Simulation summary

| Formula | Symmetry | Case | Method | Remark | ²⁹Si isotropic hf coupling (A_xx + A_yy + A_zz)/3 [MHz] | A_dip(²⁹Si) (A∥ = A_iso + 2A_dip) [MHz] |
|---|---|---|---|---|---|---|
| zinc-blende SiGe | F-43m | Fe interstitial (Fe_{i}), an ordered alloy, charge 0, spin 1, about Td symmetry, nucleus: Si with 4 Ge at 2.40 Å, 8.2 Å from the atom with the most spin, mean of 24 alike | r2SCAN on HSE06 geometries | the isotropic part lacks core polarization | 1.06 | -0.08 |
| 3C-carborundum | - | pair made of the C vacancy and a H interstitial (V_{C}–H_{i}), 3C polytype, charge 0, spin 1/2, about C2v symmetry, nucleus: Si with 4 C at 1.87 to 1.89 Å, 3.0 Å from the atom with the most spin, mean of 4 alike | PBEsol on HSE06 geometries | another electronic state than HSE06's; the isotropic part lacks core polarization | -0.09 | 0.13 |
| diamond cubic elemental silicon | Fd-3m | pair made of substitutional Sb and a C interstitial (Sb_{Si}–C_{i}), charge +2, spin 1/2, about Cs symmetry, nucleus: Si with 4 Si at 2.29 to 2.36 Å, 3.39 Å from the atom with the most spin, mean of 2 alike | hybrid DFT (HSE06) | the isotropic part lacks core polarization | -32.4 | -5.71 |
| beta-Si3N4 | P63/m | interstitial Ta, charge 0, spin 1/2, about S6 symmetry, nucleus: Si with 4 N at 1.73 to 1.75 Å, 3.48 Å from the atom with the most spin, mean of 6 alike | DD-PBE0 on HSE06 geometries | the isotropic part lacks core polarization | -0.62 | -0.35 |
| α-quartz silicon dioxide | P3_221 | pair made of substitutional F on the O site and the Si vacancy (F_{O}–V_{Si}), charge 0, spin 1/2, about C1 symmetry, nucleus: Si with 4 O at 1.61 to 1.65 Å, 1.65 Å from the atom with the most spin | PBEsol on HSE06 geometries | the isotropic part lacks core polarization | 42.2 | -1.18 |
| hafnon (hafnium orthosilicate) | - | Si vacancy (V_{Si}), charge -1, spin 1/2, about C1 symmetry, nucleus: Si with 4 O at 1.63 Å, 2.91 Å from the atom with the most spin | PBEsol on HSE06 geometries | the isotropic part lacks core polarization | -0.18 | -0.46 |
| sinoite (disilicon dinitride oxide) | - | pair made of O on the N site and the N vacancy (O_{N}–V_{N}), charge -1, spin 1/2, about C1 symmetry, nucleus: Si with 1 O at 1.64 Å and 3 N at 1.69 to 1.75 Å, 3.31 Å from the atom with the most spin | DD-PBE0 on HSE06 geometries | the isotropic part lacks core polarization | -57.8 | -3.29 |
| β-Ga2O3 | C2/m | Si on Ga's site next to a vacancy of Ga, charge -1, spin 1/2, on the Ga site with 4 O at a mean 1.84 Å and the Ga site with 4 O at a mean 1.84 Å, about Cs symmetry, nucleus: Si with 6 O at 1.74 to 1.86 Å, part of the defect, 3.82 Å from the atom with the most spin | r2SCAN on HSE06 geometries | this charge is never the stable one; the isotropic part lacks core polarization | 2.36 | -0.28 |